DFT results

- Sr2Nb2Se7 in Cmc21: DFT (PBEsol) lowest zone-centre optic mode frequency (negative when imaginary) -76.74 cm⁻¹
- KSc2FeO6 in R-3: PBEsol+SOC maximum local spin moment 2.264 Bohr magnetons, largest single-atom μ_orb (magnitude) 0.002 Bohr magnetons
- WPt2 in Immm, at 12 GPa: v2-sregTM N(E) within ~0.2 eV of EF 0.536 states/eV per atom, average vF 5.817 10⁵ m/s
- Pb4CdS3Se2 in I4mm: HISS (remark: without LO-TO splitting) highest-frequency Γ mode without LO–TO splitting 237 cm⁻¹
- TlNbO3 in R3m: r²SCAN+D3(BJ) hole effective mass (harmonic mean over directions) 0.520 m0
- tetra-auricupride (AuCu): EAM (force field) lowest zone-centre optic mode frequency (negative when imaginary) 138.5 cm⁻¹
- Cd3In2O6 in R3m: r²SCAN+D3(BJ)-ATM electron band mass 0.12 m0
- LiCaZn4Ga2Al2 in C222: MACE-MPA-0 (machine-learned potential) E_form -0.18 eV per atom
- CdY2O4 in Cmcm: r²SCAN+D3(BJ) total (electronic + ionic) dielectric constant 26.8
- SrEuIr4Ge4 in Cmmm: r2SCAN meta-GGA N(E) within ~0.4 eV of EF 0.673 states/eV per atom, spin polarisation in the vicinity of the Fermi level 61.04 %, Hill-averaged shear modulus GH 76.98 GPa, isotropic Young's modulus in the Voigt–Reuss–Hill (VRH) scheme 188.8 GPa, largest normal-mode wavenumber at the simulation cell's Brillouin-zone center 252.6 cm⁻¹, maximum local spin moment 6.817 Bohr magnetons
- GaAlNP in R3m, +0.5% biaxial strain in the (0001) plane: r2SCAN meta-GGA (remark: without LO-TO splitting) highest-frequency Γ mode without LO–TO splitting 684 cm⁻¹
- TaNb2Mo5 in I4/mmm: r2SCAN meta-GGA theoretical density 10.70 g/cc, mean nearest-neighbour (NN) spacing 2.773 Å, a 6.406 Å, c lattice constant 6.403 Å, average Nb-site bond length (8 nearest neighbors) 2.773 Å
- ordered Sr2Cd0.5Hg0.5As2 in Cm, under biaxial strain of -0.5% in the (001) plane: HSE06 hybrid DFT longest Cd–neighbour distance in the first coordination sphere 2.863 Å, out-of-plane strain normal to (001) 0.498 %
- BaMgF4 (barium magnesium fluoride) in Cmcm: DFT (PBEsol) (remark: without LO-TO splitting) highest-frequency Γ mode without LO–TO splitting 557 cm⁻¹
- Ti3Mo3Ge2Si in P-62m: DFT-LDA N(E) within ~0.2 eV of EF 0.816 states/eV per atom
- ordered Zr0.5Hf0.5NbN2 in P3m1: HSE06 hybrid DFT computed bandgap 0.00 eV
- LiFeI4 in I-4: LAK (remark: not the ground state) net magnetic moment μ 0.83 μ_B/atom
- ordered In0.4Ga0.6As in I-4m2: HSE06 hybrid DFT computed bandgap 0.75 eV; vs observed: In0.4Ga0.6As (alloy, F-43m): band gap 0.9 eV (polycrystal, direct, n-type, extrapolated to 0 K, optical absorption)
- BeCdZn2S4 in R3m: optB88-vdW hole effective mass (harmonic mean over directions) 0.530 m0
- Fe2Co in P-3m1: DFT (PBEsol) N(E) within ~0.2 eV of EF 0.459 states/eV per atom, spin polarisation in the vicinity of the Fermi level -9.60 %, maximum local spin moment 2.694 Bohr magnetons
- SnPtS2Te2 in P3m1: rVV10 (remark: doubtful: it relaxed to a cell whose proportions differ from the given one's by over 8%) volume 25.6 Å³/atom
- Sr2In2PAs in P-6m2: HSE06 hybrid DFT E_form -0.47 eV per atom
- Sr2LuAsO6 in Fm-3m: DFT (PBEsol) E_form -2.72 eV per atom
- InSbSeTe2 in C2/m: rVV10 volume 31.6 Å³/atom
- AgIn4AlTe8 in P-42m: DFT (PBEsol) volume 33.6 Å³/atom
- Cs2CaMg2S4 in C2/m: DFT (PBEsol) electron band mass 0.29 m0
- Ta6CSb in R-3: MACE-MPA-0 (machine-learned potential) lowest zone-centre optic mode frequency (negative when imaginary) 40.21 cm⁻¹
- Al2PSb in P3m1, at 4 GPa: r2SCAN meta-GGA a 4.027 Å, c lattice constant 6.681 Å, theoretical density 3.657 g/cc, mean nearest-neighbour (NN) spacing 2.415 Å, distance from phosphorus to the closest atom in its first coordination shell 2.344 Å, longest P–neighbour distance in the first coordination sphere 2.416 Å
- K2ThCu2S4 in C2/m, under an applied pressure of 6 GPa: HISS (remark: without LO-TO splitting) highest-frequency Γ mode without LO–TO splitting 344 cm⁻¹
- Sr3Sc2Li2O5Se2 in I4/mmm: HSE06 hybrid DFT computed minimum direct band gap 4.214 eV
- RhSn2 in I4/mcm, +1% biaxial strain in the (001) plane: r2SCAN meta-GGA lowest zone-centre optic mode frequency (negative when imaginary) 78.52 cm⁻¹
- Tl2Au2Se3S in Amm2: HSE06 hybrid DFT (remark: doubtful) computed minimum direct band gap 1.311 eV